DFT results

* (1 1 0)-oriented zinc blende GaAs surface (space group F4̄3m, cubic), 6.0-Å-thick slab: DFT-PBEsol E_surf 0.73 J m-2; vs experiment: surface energy 0.76 J/m² (single crystal, (110) face, double cantilever beam)
* SrPd2Ge2 (space group I4/mmm), (100) surface, 4.4 Å film: DFT (r2SCAN) vacuum work function 3.66 eV
* ZrTiSe4 (space group P2/m), sheet, 3 layers: DFT (LDA) (remark: doubtful) electronic density of states near the Fermi level (within about 0.2 eV) 0.206 states/eV per atom
* TiTaC₂ (space group P4/mmm, tetragonal), Hf substituting for Ti, substitution level 1/8: DFT (r2SCAN) substitution energy 0.01 eV
* ordered Cd₀.₅Zn₀.₅S₀.₅Se₀.₅ (space group P3m1, trigonal), P substituting for S, substitution level 1/9: DFT-PBEsol (remark: doubtful) net spin magnetic moment per cell 0.498 μ_B, largest single-site spin moment (m_max) 0.093 μ_B
* 1T-HfS2 (space group P-3m1), sheet, 5 layers: PBE+D3(BJ) cleaving energy 0.43 J m-2
* Co2NiSi6 (space group P-3m1), (11-20) surface, 3.8 Å film: DFT (LDA) vacuum work function 4.87 eV
* (0001)-oriented Te-I surface, 7.9-Å-thick slab: HSE06+D3(BJ) vacuum work function 5.10 eV; vs experiment: Te (A8, P3121): work function 4.76 eV (photoelectric)
* (0 0 1)-oriented MgTiN₂ surface (space group Pnma, orthorhombic), 3.6-Å-thick slab: DFT-PBE E_surf 1.30 J m-2
* t-ZrO₂, neutral vacant Zr site, Zr-rich case, periodic cell with 24 atoms: DFT-PBE (remark: doubtful: it includes the strain energy of another functional's geometry) formation energy E_f 15.85 eV
* ordered Nb₀.₅Ta₀.₅Co₃ (space group P4/mmm, tetragonal): DFT-PBEsol theoretical energy band gap 0.00 eV
* (1 0 0)-oriented alpha-cristobalite SiO₂ surface (space group P4₁2₁2, tetragonal), 7.6-Å-thick slab: MS2 (remark: doubtful: it includes the strain energy of another functional's geometry) E_surf 0.63 J m-2; vs experiment: SiO2 (phase not stated): mean surface energy 0.2577 J/m² (powder, filler surface in air, sum of dispersion and polar components, gravimetric wetting measurement)